Calculated properties

| crystal | functional | remark | H(products) − H(reactants) at 298 K [kJ mol⁻¹] | Gibbs free energy change for the reaction at 100 °C and 1 bar [kJ mol⁻¹] | Gibbs free energy change for the reaction at 200 °C and 1 bar [kJ mol⁻¹] | Gibbs free energy change for the reaction at 300 °C and 1 bar [kJ mol⁻¹] | Gibbs free energy change for the reaction at 400 °C and 1 bar [kJ mol⁻¹] |
|---|---|---|---|---|---|---|---|
| CrO₂Cl₂ + HI → CrO₂ClI + HCl (gas-phase protonolysis) | ωB97M-V//ωB97X-D3(BJ) | this method missed its lab check on transition metals' reaction enthalpies | -9.4 | -11.6 | -12.0 | -12.5 | -13.0 |